{"compound": "hexagonal BN₂Sb", "space_group": "#187", "method": "rVV10", "lowest optical phonon at the zone centre (negative if imaginary) [cm⁻¹]": -448.4}
{"compound": "tetragonal TaSi₂ (tantalum disilicide)", "space_group": "#139", "method": "DFT-PBE", "remark": "doubtful: differences from other cells or methods may come from unequal k-meshes, smearings or other settings", "lowest optical phonon at the zone centre (negative if imaginary) [cm⁻¹]": 260.4}
{"compound": "trigonal ordered InAs₀.₅Sb₀.₅", "space_group": "#156", "method": "PET-MAD-S 1.6 (machine-learned potential)", "lowest optical phonon at the zone centre (negative if imaginary) [cm⁻¹]": 37.28}
{"compound": "tetragonal ordered Si₀.₅Ge₀.₅", "space_group": "#119", "method": "PET-OMAD-S (machine-learned potential)", "lowest optical phonon at the zone centre (negative if imaginary) [cm⁻¹]": 79.92}
{"compound": "trigonal CGe₃", "space_group": "#156", "method": "vdW-DF-C09", "lowest optical phonon at the zone centre (negative if imaginary) [cm⁻¹]": 77.39}
{"compound": "quartz (silicon dioxide)", "space_group": "#154", "system": "P = 1.5 GPa", "measured": "SiO2 (quartz (amethyst), P3121) at ambient pressure: size of the birefringence = 0.009 (single crystal); SiO2 (quartz, P3121) at ambient pressure: refractive index = 1.55 (average index); SiO2 (α-quartz, P3121) at ambient pressure: electronic permittivity = 2.4", "method": "DFT-PBEsol", "lowest optical phonon at the zone centre (negative if imaginary) [cm⁻¹]": 129.2, "mean electronic relative permittivity": 2.541, "long-wavelength refractive index (mean over directions)": 1.594, "birefringence (extraordinary less ordinary index)": 0.011}
{"compound": "MoSnSi", "space_group": "P3212", "system": "-3% biaxial strain in the (0001) plane, other dimensions held", "method": "DFT-PBEsol", "lowest optical phonon at the zone centre (negative if imaginary) [cm⁻¹]": 117.4}
{"compound": "monoclinic AsB₃PSb", "space_group": "#8", "method": "PET-OMat-S (machine-learned potential)", "lowest optical phonon at the zone centre (negative if imaginary) [cm⁻¹]": 148.8}
{"compound": "tetragonal SnO₂ (stannic oxide)", "space_group": "#122", "measured": "SnO2 (P42/mnm): electronic permittivity = 4.1 (approximate value), refractive index = 2 (at 589 nm); SnO2 (cassiterite (tetragonal), P42/mnm): size of the birefringence = 0.096", "method": "r²SCAN+D3(BJ)-ATM", "lowest optical phonon at the zone centre (negative if imaginary) [cm⁻¹]": 119.5, "mean electronic relative permittivity": 2.806, "long-wavelength refractive index (mean over directions)": 1.675, "birefringence (extraordinary less ordinary index)": -0.012}
{"compound": "Sr2MnO3", "space_group": "Immm", "method": "SevenNet-0 (machine-learned potential)", "lowest optical phonon at the zone centre (negative if imaginary) [cm⁻¹]": 71.34}
{"compound": "monoclinic PdAs₂ (palladium diarsenide)", "space_group": "#15", "method": "PET-OMat-S (machine-learned potential)", "lowest optical phonon at the zone centre (negative if imaginary) [cm⁻¹]": 70.56}
{"compound": "monoclinic Ge₇Si₅", "space_group": "#5", "method": "DFT-r2SCAN", "lowest optical phonon at the zone centre (negative if imaginary) [cm⁻¹]": 91.71}